First-principles data

[r2SCAN meta-GGA] ordered Hf₀.₂₅Zr₀.₇₅Se₃ in Cm, -3% uniaxial strain along [010]: mean electron effective mass = 0.41 electron masses
[r2SCAN meta-GGA] Cu9NTe3 in Pm-3m: bulk modulus = 89 GPa
[DFT-LDA] Al₆CuNi₃ in P3m1: computed band gap = 0.0 eV
[HSE06 hybrid DFT] stannite-type HgCu₂SiTe₄, at 4 GPa: computed smallest direct gap = 1.037 eV
[r2SCAN meta-GGA] Ga₄Mn₃ in Immm: formation energy = -0.1 eV per atom
[DFT-LDA] CdRhSr₂N in P4/mmm, -2% uniaxial strain along [001]: volume = 21 Å³ per atom
[HISS] CS2 in Pbcn, at 6 GPa: hole mass (harmonic mean over directions) = 0.585 m_e
[MACE-MPA-0 (machine-learned potential)] IrFe₃Hf₄ in P4/mmm: shear modulus (Hill average) = 67.76 GPa, Young's modulus (Hill average) = 176.6 GPa, elastic constant C11 = 235.7 GPa, elastic constant C12 = 94.58 GPa, elastic constant C13 = 112.2 GPa, elastic constant C33 = 233.6 GPa